Relaxed structures from a DFT study of Au on Si's site at the 90° Shockley partial in Si (Fd-3m)

They can include metastable forms and reference structures, such as a clean host or a free molecule. Learned potentials proposed many of the starting structures, and made any amorphous part.

The defect in the dipole's cell (AuSi575, charge -1), relaxed in r2SCAN:
576
Lattice="18.8433 -18.9121 -0.0004 21.0148 18.9121 -0.0003 0 0 15.3992" pbc="T T T"
Si 16.45 -12.988 0.047
Si 23.08 -12.995 0.044
Si 18.666 -12.203 0.04
Si 25.254 -12.163 0.036
Si 11.93 -9.84 0.035
Si 14.169 -9.041 0
Si 9.704 -5.783 0.047
Si 26.257 9.057 0.002
Si 28.495 9.863 0.034
Si 15.143 12.193 0.004
Si 21.746 12.213 0.033
Si 17.319 13.018 0.025
Si 23.963 12.999 0.046
Si 21.003 -16.153 0.1
Si 16.544 -15.349 0.09
Si 7.473 -6.651 0.051
Si 9.695 -3.368 0.067
Si 31.755 -2.835 0.079
Si 5.06 -2.747 0.106
Si 35.343 2.766 0.1
Si 8.649 2.895 0.127
Si 30.713 3.425 0.099
Si 4.337 3.565 0.101
Si 30.707 5.826 0.063
Si 32.947 6.675 0.052
Si 17.2 15.375 0.065
Si 23.862 15.359 0.087
Si 19.387 16.167 0.082
Si 37.888 -0.391 0.159
Si 2.474 0.402 0.188
Si 35.602 0.399 0.195
Si 4.733 -0.392 0.259
Si 9.094 0.617 0.532
Si 31.299 -0.56 0.559
Si 11.365 0.628 1.422
Si 29.05 -0.618 1.491
Si 15.754 -0.394 1.69
Si 24.675 0.4 1.719
Si 26.366 -5.932 1.846
Si 26.428 -3.595 1.813
Si 13.151 -3.469 1.823
Si 19.9 -3.541 1.83
Si 28.64 -2.906 1.795
Si 15.453 -2.739 1.818
Si 22.135 -2.738 1.823
Si 22.417 -0.388 1.768
Si 18.019 0.395 1.754
Si 18.295 2.744 1.813
Si 24.979 2.748 1.831
Si 11.78 2.909 1.782
Si 20.532 3.549 1.828
Si 27.279 3.483 1.841
Si 13.995 3.595 1.8
Si 14.056 5.934 1.839
Si 15.293 -9.834 1.93
Si 21.944 -9.847 1.917
Si 28.52 -9.802 1.864
Si 17.524 -9.053 1.918
Si 24.14 -9.043 1.907
Si 30.736 -6.794 1.862
Si 17.559 -6.69 1.876
Si 24.161 -6.699 1.868
Si 32.906 -5.961 1.944
Si 19.791 -5.9 1.868
Si 13.085 -5.849 1.879
Si 20.636 5.909 1.864
Si 27.34 5.866 1.89
Si 16.259 6.71 1.858
Si 22.87 6.698 1.877
Si 9.687 6.795 1.859
Si 16.274 9.057 1.891
Si 22.898 9.063 1.915
Si 11.905 9.803 1.864
Si 25.13 9.847 1.931
Si 18.472 9.861 1.907
Si 18.426 12.217 1.943
Si 17.686 -16.142 2.019
Si 19.885 -15.351 2.016
Si 13.089 -13.009 1.982
Si 19.782 -12.995 1.97
Si 15.316 -12.205 1.967
Si 21.98 -12.202 1.962
Si 10.813 -9.017 1.961
Si 10.826 -6.614 1.961
Si 6.315 -5.883 1.981
Si 32.833 -3.624 1.993
Si 6.24 -3.512 2.017
Si 34.97 -2.748 2.018
Si 8.463 -2.647 2.027
Si 31.955 2.671 2.041
Si 5.438 2.768 2.035
Si 34.176 3.531 2.019
Si 7.568 3.658 2.039
Si 7.508 5.989 1.967
Si 29.592 6.65 1.974
Si 29.606 9.049 1.967
Si 25.103 12.219 1.965
Si 20.627 13.007 1.96
Si 20.514 15.364 2
Si 22.715 16.152 2.015
Si 1.386 -0.4 2.095
Si 38.981 0.406 2.081
Si 34.601 -0.4 2.187
Si 5.807 0.422 2.204
Si 8.086 -0.311 2.39
Si 32.325 0.334 2.415
Si 12.381 -0.303 3.418
Si 28.048 0.312 3.473
Si 25.756 -0.398 3.62
Si 14.678 0.406 3.591
Si 29.646 -3.749 3.741
Si 25.425 -2.743 3.73
Si 12.026 -2.643 3.74
Si 19.09 -0.398 3.691
Si 21.346 0.408 3.699
Si 15.005 2.749 3.717
Si 17.228 3.539 3.741
Si 10.776 3.756 3.733
Si 18.637 -9.841 3.847
Si 25.225 -9.828 3.836
Si 27.422 -9.053 3.791
Si 20.852 -9.049 3.837
Si 14.197 -6.663 3.809
Si 20.884 -6.69 3.797
Si 27.424 -6.733 3.774
Si 29.643 -6.054 3.774
Si 16.452 -5.899 3.796
Si 23.099 -5.888 3.788
Si 16.553 -3.536 3.75
Si 23.203 -3.531 3.751
Si 18.814 -2.749 3.75
Si 28.402 2.657 3.76
Si 21.616 2.76 3.754
Si 23.879 3.546 3.762
Si 17.328 5.896 3.777
Si 23.974 5.91 3.801
Si 10.781 6.06 3.771
Si 13.001 6.737 3.77
Si 19.543 6.7 3.793
Si 26.229 6.677 3.819
Si 13.002 9.056 3.789
Si 19.569 9.06 3.828
Si 15.196 9.841 3.823
Si 21.785 9.851 3.843
Si 21.005 -16.152 3.947
Si 16.553 -15.347 3.939
Si 16.454 -12.986 3.897
Si 23.082 -12.993 3.893
Si 18.67 -12.201 3.889
Si 25.255 -12.161 3.885
Si 11.929 -9.843 3.884
Si 14.168 -9.044 3.85
Si 7.47 -6.647 3.904
Si 9.703 -5.782 3.898
Si 9.694 -3.367 3.917
Si 30.732 3.388 3.933
Si 4.338 3.566 3.949
Si 30.717 5.804 3.904
Si 32.949 6.67 3.903
Si 26.254 9.059 3.855
Si 28.491 9.869 3.889
Si 15.161 12.177 3.862
Si 21.747 12.212 3.879
Si 17.335 13.006 3.88
Si 23.963 12.998 3.893
Si 17.232 15.359 3.931
Si 23.861 15.359 3.933
Si 19.41 16.163 3.939
Si 31.772 -2.88 3.951
Si 5.059 -2.747 3.953
Si 37.941 -0.39 4.028
Si 2.476 0.402 4.023
Si 35.356 2.763 3.953
Si 8.649 2.895 3.976
Si 4.733 -0.391 4.099
Si 35.684 0.405 4.084
Si 31.333 -0.606 4.4
Si 9.091 0.617 4.382
Si 29.074 -0.619 5.32
Si 11.363 0.627 5.272
Si 15.755 -0.394 5.544
Si 28.649 -2.904 5.645
Si 22.43 -0.386 5.618
Si 18.02 0.397 5.612
Si 24.695 0.402 5.573
Si 11.779 2.908 5.632
Si 28.52 -9.802 5.713
Si 30.736 -6.79 5.708
Si 17.56 -6.689 5.725
Si 24.165 -6.695 5.717
Si 19.793 -5.899 5.717
Si 26.37 -5.927 5.695
Si 13.085 -5.849 5.729
Si 26.434 -3.589 5.66
Si 13.15 -3.469 5.673
Si 19.903 -3.539 5.679
Si 15.452 -2.738 5.67
Si 22.138 -2.735 5.671
Si 18.293 2.747 5.666
Si 24.985 2.749 5.682
Si 20.531 3.549 5.683
Si 27.287 3.48 5.697
Si 13.995 3.593 5.65
Si 14.056 5.931 5.689
Si 20.634 5.91 5.717
Si 27.344 5.862 5.741
Si 16.263 6.7 5.706
Si 22.868 6.699 5.732
Si 9.686 6.795 5.708
Si 16.282 9.042 5.74
Si 11.904 9.806 5.711
Si 13.092 -13.013 5.832
Si 19.787 -12.991 5.819
Si 15.318 -12.205 5.817
Si 21.984 -12.198 5.812
Si 15.294 -9.835 5.779
Si 21.947 -9.844 5.767
Si 17.526 -9.052 5.767
Si 10.814 -9.019 5.811
Si 24.143 -9.039 5.757
Si 10.826 -6.615 5.811
Si 32.916 -5.982 5.798
Si 6.311 -5.879 5.832
Si 7.507 5.988 5.816
Si 29.6 6.636 5.819
Si 29.609 9.041 5.812
Si 22.896 9.064 5.767
Si 25.128 9.848 5.783
Si 18.477 9.853 5.758
Si 18.437 12.207 5.798
Si 25.1 12.22 5.816
Si 20.635 13.002 5.811
Si 17.697 -16.138 5.869
Si 19.893 -15.347 5.865
Si 32.855 -3.65 5.858
Si 6.236 -3.509 5.868
Si 34.985 -2.758 5.87
Si 8.46 -2.646 5.877
Si 1.421 -0.398 5.946
Si 39.038 0.415 5.933
Si 31.964 2.656 5.89
Si 5.435 2.767 5.885
Si 34.182 3.527 5.869
Si 7.566 3.657 5.888
Si 20.528 15.357 5.855
Si 22.726 16.151 5.867
Si 34.628 -0.408 6.035
Si 5.796 0.42 6.055
Si 8.079 -0.31 6.239
Si 32.349 0.317 6.252
Si 12.378 -0.303 7.268
Si 28.089 0.302 7.334
Si 14.674 0.406 7.441
Si 19.105 -0.397 7.544
Si 25.787 -0.4 7.469
Si 27.422 -9.053 7.64
Si 20.886 -6.689 7.646
Si 27.426 -6.733 7.623
Si 29.644 -6.051 7.622
Si 16.455 -5.898 7.645
Si 23.099 -5.887 7.637
Si 29.655 -3.745 7.592
Si 16.557 -3.535 7.601
Si 23.205 -3.53 7.597
Si 18.82 -2.748 7.601
Si 25.426 -2.742 7.577
Si 12.025 -2.643 7.59
Si 21.369 0.405 7.557
Si 15.003 2.749 7.568
Si 28.42 2.652 7.613
Si 21.623 2.759 7.606
Si 17.225 3.542 7.594
Si 23.888 3.541 7.617
Si 10.774 3.754 7.582
Si 17.325 5.899 7.632
Si 10.78 6.058 7.62
Si 12.999 6.736 7.618
Si 19.541 6.701 7.646
Si 13.001 9.055 7.637
Si 16.46 -12.982 7.746
Si 23.081 -12.994 7.743
Si 18.673 -12.198 7.738
Si 25.254 -12.162 7.735
Si 11.931 -9.843 7.733
Si 18.64 -9.838 7.696
Si 25.225 -9.828 7.686
Si 14.17 -9.042 7.7
Si 20.853 -9.047 7.686
Si 14.199 -6.662 7.658
Si 9.703 -5.781 7.746
Si 23.978 5.907 7.653
Si 26.233 6.672 7.672
Si 19.568 9.06 7.683
Si 26.256 9.056 7.705
Si 15.201 9.822 7.669
Si 21.784 9.852 7.697
Si 28.492 9.867 7.734
Si 15.171 12.15 7.709
Si 21.747 12.213 7.736
Si 17.339 12.997 7.729
Si 23.963 13 7.747
Si 21.004 -16.152 7.8
Si 16.56 -15.342 7.787
Si 7.47 -6.648 7.751
Si 9.693 -3.366 7.766
Si 31.787 -2.888 7.796
Si 5.059 -2.746 7.807
Si 35.368 2.765 7.801
Si 8.647 2.894 7.826
Si 30.748 3.383 7.788
Si 4.337 3.566 7.8
Si 30.724 5.798 7.752
Si 32.953 6.67 7.754
Si 17.238 15.349 7.784
Si 23.862 15.36 7.789
Si 19.415 16.159 7.787
Si 37.98 -0.39 7.858
Si 2.473 0.402 7.89
Si 35.747 0.414 7.901
Si 4.731 -0.391 7.959
Si 9.088 0.616 8.231
Si 31.399 -0.608 8.262
Si 11.361 0.627 9.122
Si 29.141 -0.633 9.18
Si 15.753 -0.394 9.391
Si 24.748 0.39 9.441
Si 26.366 -5.932 9.542
Si 26.432 -3.593 9.503
Si 13.151 -3.469 9.522
Si 19.91 -3.537 9.529
Si 28.642 -2.908 9.495
Si 15.453 -2.738 9.518
Si 22.149 -2.735 9.524
Si 22.464 -0.389 9.477
Si 18.018 0.397 9.456
Si 18.294 2.746 9.515
Si 25.002 2.743 9.536
Si 11.777 2.909 9.482
Si 20.532 3.55 9.531
Si 13.993 3.595 9.5
Si 14.054 5.934 9.54
Si 15.3 -9.828 9.628
Si 21.944 -9.847 9.616
Si 28.517 -9.806 9.562
Si 17.53 -9.047 9.617
Si 24.14 -9.043 9.606
Si 30.731 -6.792 9.559
Si 17.564 -6.685 9.575
Si 24.163 -6.699 9.565
Si 32.921 -6.007 9.633
Si 19.797 -5.896 9.567
Si 13.086 -5.848 9.578
Si 27.304 3.469 9.553
Si 20.635 5.91 9.567
Si 27.352 5.855 9.592
Si 16.259 6.706 9.562
Si 22.869 6.699 9.58
Si 9.685 6.792 9.557
Si 16.277 9.051 9.601
Si 22.897 9.063 9.617
Si 11.9 9.805 9.559
Si 25.129 9.848 9.632
Si 18.473 9.857 9.613
Si 17.69 -16.141 9.722
Si 19.887 -15.351 9.717
Si 13.104 -13.004 9.681
Si 19.783 -12.994 9.67
Si 15.326 -12.196 9.665
Si 21.981 -12.202 9.662
Si 10.815 -9.016 9.658
Si 10.827 -6.613 9.659
Si 6.313 -5.882 9.682
Si 32.851 -3.69 9.696
Si 6.239 -3.511 9.719
Si 34.974 -2.764 9.708
Si 8.461 -2.647 9.728
Si 32.001 2.639 9.729
Si 5.435 2.766 9.736
Si 34.192 3.54 9.714
Si 7.566 3.656 9.739
Si 7.506 5.986 9.666
Si 29.602 6.644 9.66
Si 29.61 9.045 9.657
Si 18.431 12.212 9.656
Si 25.102 12.22 9.667
Si 20.63 13.006 9.666
Si 20.522 15.363 9.712
Si 22.721 16.153 9.722
Si 1.398 -0.399 9.81
Si 34.706 -0.402 9.827
Si 39.002 0.408 9.807
Si 5.801 0.42 9.909
Si 8.082 -0.31 10.091
Si 32.487 0.308 10.081
Si 12.378 -0.303 11.117
Si 28.211 0.28 11.228
Si 25.861 -0.418 11.341
Si 14.674 0.407 11.29
Si 29.613 -3.787 11.439
Si 16.558 -3.534 11.449
Si 23.216 -3.532 11.45
Si 25.444 -2.753 11.434
Si 18.82 -2.748 11.449
Si 12.025 -2.643 11.439
Si 19.099 -0.398 11.386
Si 21.36 0.406 11.392
Si 15.002 2.75 11.417
Si 17.225 3.541 11.443
Si 10.774 3.757 11.433
Si 18.639 -9.84 11.547
Si 25.214 -9.842 11.536
Si 27.407 -9.072 11.489
Si 14.173 -9.038 11.548
Si 20.853 -9.049 11.537
Si 27.402 -6.759 11.47
Si 14.201 -6.659 11.507
Si 20.888 -6.69 11.496
Si 29.611 -6.08 11.47
Si 16.456 -5.896 11.494
Si 23.103 -5.89 11.488
Si 31.7 -2.875 11.529
Si 28.448 2.644 11.47
Si 21.623 2.759 11.451
Si 23.888 3.543 11.46
Si 17.326 5.898 11.482
Si 23.979 5.908 11.5
Si 10.779 6.061 11.471
Si 12.998 6.74 11.469
Si 19.541 6.701 11.495
Si 26.234 6.674 11.516
Si 12.998 9.06 11.488
Si 19.568 9.061 11.533
Si 15.192 9.843 11.531
Si 21.784 9.852 11.546
Si 16.549 -15.347 11.64
Si 16.454 -12.986 11.597
Si 23.076 -13.001 11.594
Si 18.669 -12.201 11.589
Si 25.248 -12.172 11.585
Si 11.934 -9.835 11.581
Si 7.472 -6.65 11.601
Si 9.704 -5.783 11.597
Si 9.694 -3.368 11.616
Si 30.763 3.408 11.61
Si 30.731 5.815 11.586
Si 32.957 6.684 11.595
Si 26.257 9.057 11.552
Si 28.494 9.864 11.583
Si 15.153 12.178 11.575
Si 21.746 12.213 11.585
Si 17.327 13.012 11.584
Si 23.963 13 11.597
Si 17.218 15.366 11.634
Si 23.861 15.36 11.639
Si 19.399 16.167 11.643
Si 21 -16.155 11.651
Si 5.059 -2.747 11.657
Si 37.922 -0.388 11.744
Si 2.472 0.4 11.741
Si 35.352 2.764 11.653
Si 8.648 2.895 11.676
Si 4.333 3.561 11.651
Si 4.731 -0.392 11.809
Si 35.656 0.403 11.794
Au 31.279 -0.547 12.008
Si 9.091 0.617 12.082
Si 11.362 0.628 12.972
Si 29.135 -0.687 13.169
Si 15.754 -0.394 13.239
Si 22.444 -0.389 13.307
Si 18.018 0.396 13.303
Si 24.718 0.393 13.255
Si 11.779 2.909 13.332
Si 13.994 3.596 13.35
Si 28.516 -9.802 13.412
Si 30.723 -6.789 13.403
Si 17.564 -6.686 13.424
Si 24.153 -6.714 13.419
Si 26.354 -5.955 13.396
Si 19.796 -5.898 13.416
Si 13.086 -5.849 13.428
Si 26.416 -3.627 13.369
Si 13.151 -3.469 13.372
Si 19.909 -3.539 13.377
Si 28.616 -2.948 13.357
Si 15.453 -2.738 13.367
Si 22.146 -2.736 13.369
Si 18.294 2.746 13.364
Si 24.996 2.743 13.376
Si 20.532 3.549 13.378
Si 27.297 3.478 13.386
Si 14.054 5.934 13.389
Si 20.635 5.91 13.415
Si 27.349 5.861 13.436
Si 16.259 6.706 13.411
Si 22.869 6.699 13.428
Si 9.684 6.795 13.408
Si 16.276 9.052 13.449
Si 11.899 9.808 13.411
Si 13.096 -12.991 13.527
Si 19.78 -12.997 13.52
Si 15.322 -12.194 13.516
Si 21.977 -12.206 13.513
Si 21.939 -9.854 13.468
Si 15.299 -9.826 13.479
Si 24.133 -9.053 13.457
Si 10.816 -9.018 13.508
Si 17.529 -9.047 13.466
Si 10.828 -6.614 13.51
Si 6.314 -5.883 13.531
Si 32.883 -5.934 13.486
Si 32.781 -3.588 13.493
Si 34.926 -2.732 13.548
Si 7.506 5.987 13.516
Si 29.604 6.637 13.506
Si 29.611 9.04 13.509
Si 22.898 9.064 13.466
Si 25.13 9.848 13.48
Si 18.472 9.86 13.461
Si 18.428 12.216 13.501
Si 25.102 12.219 13.516
Si 20.628 13.006 13.514
Si 17.687 -16.141 13.573
Si 19.884 -15.352 13.568
Si 6.24 -3.511 13.568
Si 8.462 -2.647 13.578
Si 5.436 2.766 13.586
Si 31.948 2.761 13.608
Si 34.186 3.555 13.567
Si 7.566 3.656 13.589
Si 20.518 15.362 13.558
Si 22.718 16.152 13.571
Si 1.399 -0.4 13.66
Si 34.465 -0.394 13.692
Si 39.003 0.41 13.654
Si 5.801 0.42 13.758
Si 8.084 -0.31 13.941
Si 32.16 0.461 13.966
Si 12.38 -0.303 14.966
Si 28.028 0.3 15.036
Si 14.676 0.406 15.139
Si 19.098 -0.399 15.233
Si 25.747 -0.411 15.18
Si 21.358 0.406 15.237
Si 27.421 -9.055 15.342
Si 20.882 -6.693 15.348
Si 27.424 -6.736 15.325
Si 29.645 -6.06 15.329
Si 16.454 -5.898 15.344
Si 23.095 -5.894 15.338
Si 29.645 -3.758 15.296
Si 16.557 -3.536 15.299
Si 23.198 -3.537 15.302
Si 25.418 -2.756 15.28
Si 18.82 -2.749 15.297
Si 12.026 -2.643 15.289
Si 15.003 2.75 15.266
Si 28.401 2.653 15.312
Si 21.622 2.758 15.299
Si 17.226 3.54 15.292
Si 23.885 3.543 15.304
Si 10.776 3.757 15.283
Si 17.326 5.898 15.33
Si 23.979 5.908 15.347
Si 10.78 6.061 15.32
Si 13 6.739 15.319
Si 19.541 6.701 15.343
Si 12.998 9.059 15.336
Si 18.635 -9.843 15.397
Si 25.224 -9.83 15.387
Si 20.849 -9.052 15.387
Si 14.199 -6.661 15.358
Si 26.233 6.676 15.363
Si 19.568 9.061 15.38
Si 15.188 9.853 15.371
Si 21.784 9.852 15.394
